Calculated properties

HSE06+D3(BJ) run on tin hydride Sn3H, 2D slab, F-terminated in place of the outermost H finished: calculated energy band gap = 0.00 eV